First-principles data

ordered Mg0.5Zn0.5Se in P-4m2, calcium replacing magnesium, an ordered alloy / DD-RSH-CAM / nearest-neighbour distance dNN of Ca (neighbour: Se), charge +2: 2.76 angstrom / Ca off-site displacement, q = +2: 1.92 angstrom / nearest-neighbour distance dNN of Ca (neighbour: Se), charge 0: 2.72 angstrom / Ca off-site displacement, q = 0: 0.01 angstrom